BaPd2SnSb (space group P4/nmm), (100) surface plane, slab thickness = 4.7 Å / r2SCAN+SOC / calculated band gap 0.00 eV
Ga5Al2As7 (space group Imm2), V(Ga) (q = 0) (site 1 of 3), 28-atom supercell / HSE06 (remark: doubtful) / calculated widest gap near the Fermi level 0.774 eV / net spin moment of the cell 0.250 μB / largest spin moment on one atom 0.181 μB